* Zn<sub>4</sub>B<sub>6</sub>O<sub>13</sub> (space group I-43m): HSE06 with spin-orbit coupling where it matters, over all directions electron band mass 0.68 mₑ